{"compound": "Ruddlesden-Popper Ba4Ti3O10", "system": "(001) film at -2% biaxial strain, space group Fmm2", "method": "r2SCAN+rVV10", "remark": "not checked against measurements", "⟨Ba–X⟩ bond length [Å]": 2.788, "minimum bond length around Ba [Å]": 2.749, "effective CN of Ba atoms": 10.5, "largest barium shift from the ideal position [Å]": 0.05, "⟨Ti–X⟩ bond length [Å]": 1.975, "minimum bond length around Ti [Å]": 1.914}